Simulation summary

HSE06 ΔSCF on r²SCAN geometries predicts that an O atom (neighbours Zn at 1.84 Å (which has 3 O), Zn at 1.92 Å (4 O), Zn at 2.01 Å (4 O), Zn at 2.12 Å (5 O); 2.83 Å from the defect) at an O vacancy (charge +2; the missing O was bonded to 2 In and 1 Zn; nearest metals In at 2.3 Å, Zn at 2.3 Å, In at 2.7 Å, Zn at 2.8 Å and Zn at 2.9 Å) in non-crystalline In-Zn oxide of metal composition In:Zn = 1:3 (remark: not checked against measurements; a learned potential made the glass; without the cell's charged background, about 0.2 eV higher per unit of positive charge) has an O 1s core-level binding energy shift relative to the O average in the defect-free film of 0.24 eV.